Computed values

Q: What does HSE06 give for SrAs [No. 189]?
A: The electronic permittivity is 7.17, the refractive index is 2.68, the birefringence is 0.679, the reflectance below the gap is 0.208 and the electronic polarisability is 9.81 Å³ per formula unit.

Task: estimate the r2SCAN result for Ba2(TeO2)(TeO3) [Pm].
Answer: electronic permittivity 3.92, ionic permittivity 7.11, refractive index 1.98, birefringence 0.114, reflectance below the gap 0.108 and electronic polarisability 22.0 Å³ per formula unit

Q: What does r2SCAN and r2SCAN+rVV10 give for ZnLa2Se4 [No. 227]?
A: The electronic permittivity is 6.72, the ionic permittivity is 10.9, the refractive index is 2.59, the birefringence is 0.000, the reflectance below the gap is 0.197 and the electronic polarisability is 32.9 Å³ per formula unit.

Q: What does HSE06 give for CaY2MoO6 [P1]?
A: The electronic permittivity is 4.00, the refractive index is 2.00, the birefringence is 0.080, the reflectance below the gap is 0.111 and the electronic polarisability is 16.3 Å³ per formula unit.

Task: estimate the HSE06 result for Ga3Na4Ge3O12I sodalite.
Answer: electronic permittivity 2.53, refractive index 1.59, birefringence 0.000, reflectance below the gap 0.052 and electronic polarisability 32.0 Å³ per formula unit

Q: What does r2SCAN and r2SCAN+rVV10 give for LaKGeSe4 [No. 4]?
A: The electronic permittivity is 5.34, the ionic permittivity is 5.34, the refractive index is 2.31, the birefringence is 0.321, the reflectance below the gap is 0.157 and the electronic polarisability is 29.1 Å³ per formula unit.

Q: What does HSE06 give for AlPSe2S2 [No. 16]?
A: The electronic permittivity is 4.15, the refractive index is 2.04, the birefringence is 0.132, the reflectance below the gap is 0.116 and the electronic polarisability is 19.8 Å³ per formula unit.

Task: estimate the r2SCAN result for Nb2Li6O7 [No. 2] (remark: has imaginary modes).
Answer: electronic permittivity 4.68, refractive index 2.16, birefringence 0.633, reflectance below the gap 0.135, electronic polarisability 19.4 Å³ per formula unit and highest polar longitudinal frequency 818 cm-1

Task: estimate the r2SCAN result for PdK3HS2O6Cl2 [No. 36] (remark: has imaginary modes).
Answer: electronic permittivity 2.70, refractive index 1.64, birefringence 0.125, reflectance below the gap 0.059, electronic polarisability 23.9 Å³ per formula unit and highest polar longitudinal frequency 1577 cm-1

Q: What does HSE06 give for CaGeP2O8 [No. 12]?
A: The electronic permittivity is 2.79, the refractive index is 1.67, the birefringence is 0.022, the reflectance below the gap is 0.063 and the electronic polarisability is 12.3 Å³ per formula unit.

Q: What does r2SCAN give for LiSr2CN2I3 [No. 227]?
A: The electronic permittivity is 3.83, the ionic permittivity is 7.18, the refractive index is 1.96, the birefringence is 0.000, the reflectance below the gap is 0.105 and the electronic polarisability is 26.1 Å³ per formula unit.

Q: What does HSE06 give for Cr2Cs3I9 [No. 194]?
A: The electronic permittivity is 4.20, the refractive index is 2.05, the birefringence is 0.046, the reflectance below the gap is 0.118 and the electronic polarisability is 69.3 Å³ per formula unit.